trigonal C2MoSi [P3m1]
functional: PET-OMAD-S (machine-learned potential)
formation enthalpy: 0.21 eV atom⁻¹

orthorhombic HfO8Ti2Zr [Pmmm]
functional: SevenNet-0+D3(BJ) (machine-learned potential)
V/N: 11.7 Å³/atom